DFT results

With HSE06, we obtain for Al on Hf's site next to In on Hf's site in monoclinic HfO2 (space group P21/c) (remark: the host may rearrange around Al_Hf–In_Hf(+1); a lower state of Al_Hf–In_Hf(+1) may be missing) a magnetic moment (q = +1) of 1 μB. Calculations on the (010) As1 Ga1 Se5 Sr2 surface (space group No. 36) (outermost layer half a plane of Se, subsurface Se, from the bulk band edges) with r2SCAN+rVV10 yield an ionization potential of 5.80 eV. Calculations on the (110) surface of Ba2RhO4 (space group I4/mmm) (ending in half a plane of O over Ba2RhO2) with r²SCAN yield an E<sub>surf</sub> of 0.83 J/m². Calculations on N replacing Se in ordered Mg<sub>0.2</sub>Cd<sub>0.8</sub>Se (space group No. 82) (on the 8g position, fractional coordinates 0.1, 0.8, 0.76) with HSE06 yield a double donor level (2+/+) above E<sub>v</sub> of 0.04 eV, a double donor level (2+/+) below E<sub>c</sub> of 1.90 eV, a transition level (+/-) above E<sub>v</sub> of 0.39 eV and a transition level (+/-) below E<sub>c</sub> of 1.55 eV. With r2SCAN+rVV10, we obtain for a neutral Ba monovacancy in Ba3 O1 Sb2 (space group No. 55) (Wyckoff site 4g, x = 0.03, y = 0.17, z = 0, barium-rich environment) a defect formation enthalpy ΔH<sub>f</sub> of 4.15 eV. Calculations on Li replacing Sr in Al4 O15 Sc2 Sr6 (space group No. 5) (4c lattice site at (0.17, 0.53, 0.5) in reduced coordinates) with r2SCAN with HSE06 band edges yield a FWHM at room temperature of the luminescence from electron capture by a centre of charge 0 of 0.72 eV. Calculations on a dilute La solute in D022 titanium trialuminide with r²SCAN (remark: it replaces Ti) yield an enthalpy of dissolution per solute atom at saturation of 3.10 eV and a volume difference relative to the pure host of 24.0 Å³ per solute atom. Calculations on a Cu antisite on the La site in Cu1 La3 S7 Si1 (space group No. 173) (optimal growth conditions for forming the defect) with r2SCAN with HSE06 band edges (remark: further charges may be stable) yield a defect formation energy ΔH<sub>D</sub>,q (q = -1, E<sub>F</sub> = E<sub>V</sub>) of 3.04 eV and a defect formation energy ΔH<sub>D</sub>,q (q = -2, E<sub>F</sub> = E<sub>V</sub>) of 4.08 eV. Calculations on the (001) Ba1 O1 Sn1 Sr2 surface (space group No. 123) (outermost layer half a plane of Sr<sub>2</sub>O, subsurface BaSn) with r2SCAN+rVV10 yield a Δz of surface Sr (positive away from the slab center) of -0.29 Å and a Δz of surface O (positive away from the slab center) of -0.19 Å. Calculations on O replacing As in As4 Be1 Mg1 Sn2 (space group No. 82) (optimal growth conditions for forming the defect) with r2SCAN+rVV10 with HSE06 band edges yield a defect formation energy ΔH<sub>D</sub>,q (q = +1, E<sub>F</sub> = E<sub>V</sub>) of 2.93 eV, a defect formation energy ΔH<sub>D</sub>,q (q = 0, E<sub>F</sub> = E<sub>V</sub>) of 3.14 eV and a defect formation energy ΔH<sub>D</sub>,q (q = -1, E<sub>F</sub> = E<sub>V</sub>) of 3.60 eV. Calculations on a Sn monovacancy in K3 Na2 P3 Sn1 (space group No. 64) (optimal growth conditions for forming the defect) with r2SCAN+rVV10 with HSE06 band edges (remark: further charges may be stable) yield a defect formation energy ΔH<sub>D</sub>,q (q = +4, E<sub>F</sub> = E<sub>V</sub>) of 0.75 eV, a defect formation energy ΔH<sub>D</sub>,q (q = +3, E<sub>F</sub> = E<sub>V</sub>) of 0.15 eV, a defect formation energy ΔH<sub>D</sub>,q (q = +2, E<sub>F</sub> = E<sub>V</sub>) of -0.11 eV, a defect formation energy ΔH<sub>D</sub>,q (q = +1, E<sub>F</sub> = E<sub>V</sub>) of 0.41 eV, a defect formation energy ΔH<sub>D</sub>,q (q = 0, E<sub>F</sub> = E<sub>V</sub>) of 1.27 eV and a defect formation energy ΔH<sub>D</sub>,q (q = -1, E<sub>F</sub> = E<sub>V</sub>) of 4.00 eV. With r2SCAN with HSE06 band edges, we obtain for an Al monovacancy in ordered Ga<sub>0.125</sub>Al<sub>0.875</sub>N (space group No. 8) (on the 4b lattice site at 0.33, 0.25, 0.17) (remark: further charges may be stable) a FWHM at room temperature of the luminescence from electron capture by a centre of charge -2 of 0.58 eV.